| Formula | Case | Theory | Remark | log₁₀ of the Mo(110)-to-fluorinated HfO2 uptake rate ratio at 250 °C |
|---|---|---|---|---|
| bare Mo(110) versus amorphous HfO2 with 6.7 F per nm² | initial uptake of MoCl5 with no inhibitor, precursor at 10 Pa | transition-state theory on r2SCAN+rVV10 (no better than guessing on published processes) | this method missed its lab check on sticking probabilities; first steps on ideal surfaces, not a film's selectivity; one patch of a glass that a learned potential made; the slab has a lower form; this approach missed its lab check on selectivity; uptake on Mo(110) may be too high; uptake on fluorinated HfO2 may be too low | 0.0 |